DFT results

compound & case & theory & remark & E$_{c}$,int from the path's maximum slope, forward direction [MV/cm] & intrinsic switching field from the maximum slope of the energy path, backward [MV/cm] \\
\hline
HfO$_{2}$, polar orthorhombic phase (Pca21) & (101) film at +2% biaxial strain, uniform polarization reversal through the tetragonal structure & GGA-PBEsol & the same calculation in r2SCAN+rVV10 missed its lab check; real films switch at far lower fields & 14.2 & 13.4 \\
charge-compensated wurtzite AlN with 4.17% of the cation sites and 4.17% of the N sites vacant & stress-free, Al46N46 cell, uniform polarization reversal through the layered hexagonal structure & r²SCAN+rVV10 & this method missed its lab check; real films switch at far lower fields & 26.4 & 26.4 \\
wurtzite GaN with La on 8.33% of the cation sites & stress-free, one quasi-random Ga44La4N48 cell, uniform polarization reversal through the layered hexagonal structure & r²SCAN+rVV10 & this method missed its lab check; real films switch at far lower fields & 36.0 & 35.7 \\
polar Pca2₁ phase of Hf$_{0.5}$Zr$_{0.5}$O$_{2}$ with 6.25 cat.% Si & (111) film at 0% biaxial strain, one quasi-random Hf15Zr15Si2O64 cell, uniform polarization reversal with oxygen crossing the cation planes, through Pbcm & r²SCAN & the same calculation in r2SCAN+rVV10 missed its lab check; real films switch at far lower fields & 19.4 & 19.8 \\
polar orthorhombic (Pca21) ZrO2 with Ce on 6.25% of the cation sites & (111) film at -3% biaxial strain, one quasi-random Zr30Ce2O64 cell, uniform polarization reversal through the tetragonal structure & r²SCAN & the same calculation in r2SCAN+rVV10 missed its lab check; real films switch at far lower fields & 11.6 & 7.5 \\
Sr-doped wurtzite ZnO with Sr on 16.7% of cation sites & stress-free, one quasi-random Zn40Sr8O48 cell, uniform polarization reversal through the layered hexagonal structure & LDA & the same calculation in r2SCAN+rVV10 missed its lab check; real films switch at far lower fields & 19.5 & 18.3 \\
polar orthorhombic (Pca21) ZrO2 with Y on 3.12% of the cation sites and F on 1.56% of the anion sites & stress-free, one quasi-random Zr31YO63F cell, uniform polarization reversal through the tetragonal structure & GGA-PBEsol & the same calculation in r2SCAN+rVV10 missed its lab check; real films switch at far lower fields & 10.3 & 10.1 \\
ZrO$_{2}$:(Ga,F) in the polar Pca2₁ phase, 6.25% cation-site Ga and 3.12% anion-site F & stress-free, one quasi-random Zr30Ga2O62F2 cell, uniform polarization reversal with oxygen crossing the cation planes, through Pbcm & r²SCAN+rVV10 & this method missed its lab check; real films switch at far lower fields & 11.4 & 11.4 \\
Sc-doped wurtzite GaN with Sc on 25% of cation sites & (0001) film at 0% biaxial strain, one quasi-random Ga36Sc12N48 cell, uniform polarization reversal through the layered hexagonal structure & GGA-PBEsol & the same calculation in r2SCAN+rVV10 missed its lab check; real films switch at far lower fields & 28.3 & 28.4 \\
polar orthorhombic (Pca21) Hf0.5Zr0.5O2 with Ca on 3.12% of the cation sites and compensating vacancies on 1.56% of the O sites & (001) film at -1% biaxial strain, one quasi-random Zr16Hf15CaO63 cell, uniform polarization reversal through the tetragonal structure & LDA & the same calculation in r2SCAN+rVV10 missed its lab check; real films switch at far lower fields & 9.7 & 7.9 \\
polar orthorhombic (Pca21) HfO2 with Cd on 9.38% of the cation sites and compensating vacancies on 4.69% of the O sites & stress-free, one quasi-random Hf29Cd3O61 cell, uniform polarization reversal with oxygen crossing the cation planes, through Pbcm & r²SCAN+rVV10 & this method missed its lab check; includes an atom's hop to another site; real films switch at far lower fields & 17.7 & 16.9 \\
polar Pca2₁ phase of HfO$_{2}$ with 9.38 cat.% Ce & stress-free, one quasi-random Hf29Ce3O64 cell, uniform polarization reversal through the tetragonal structure & LDA & the same calculation in r2SCAN+rVV10 missed its lab check; real films switch at far lower fields & 14.8 & 13.7 \\
FE-phase HfO$_{2}$ (Pca21) with [Al] = 12.5% of cation sites, compensating [V_O] = 3.12% of O sites and the dopants filling consecutive cation c-planes one by one & stress-free, Hf28Al4O62 cell, uniform polarization reversal with oxygen crossing the cation planes, through Pbcm & LDA & the same calculation in r2SCAN+rVV10 missed its lab check; real films switch at far lower fields & 13.4 & 13.4 \\
polar orthorhombic (Pca21) Hf0.5Zr0.5O2 with Y on 6.25% of the cation sites, Ce on 3.12% of the cation sites and compensating vacancies on 1.56% of the O sites & stress-free, one quasi-random Zr15Hf14Y2CeO63 cell, uniform polarization reversal with oxygen crossing the cation planes, through Pbcm & r²SCAN & the same calculation in r2SCAN+rVV10 missed its lab check; real films switch at far lower fields & 16.6 & 20.6 \\
cation-codoped polar orthorhombic Hf$_{0.5}$Zr$_{0.5}$O$_{2}$ containing Sc (12.5% of cation sites) and Nb (12.5% of cation sites) & stress-free, one quasi-random Hf12Zr12Sc4Nb4O64 cell, uniform polarization reversal through the tetragonal structure & r²SCAN & the same calculation in r2SCAN+rVV10 missed its lab check; real films switch at far lower fields & 11.0 & 12.5 \\
Sc-doped wurtzite AlN with Sc on 16.7% of cation sites & (0001) film at -3% biaxial strain, one quasi-random Al40Sc8N48 cell, uniform polarization reversal through the layered hexagonal structure & r²SCAN+rVV10 & this method missed its lab check; real films switch at far lower fields & 45.0 & 45.2 \\